## YSbO4 in P21/c
r²SCAN results
static k value: 19.1

## tetragonal MgCd2Be2Te5 in #119, +1.12% shear strain between [001] and [110]
r²SCAN results
static k value: 9.5

## rhombohedral HfGe2Si3N8 in #166
GGA-PBEsol results
remark: doubtful
static k value: 21.1

## tetragonal NaInTe2 in #115
GGA-PBEsol results
remark: doubtful
static k value: 9.4

## Lu2ScF9 in R-3
GGA-PBEsol results
static k value: 15.5

## rhombohedral CsRbHBr in #160
r²SCAN results
static k value: 6.5

## monoclinic CsBe2Cl5 in #5
r²SCAN results
static k value: 5.1

## cubic Al3BN4 in #215, at 6 GPa
r²SCAN results
static k value: 9.3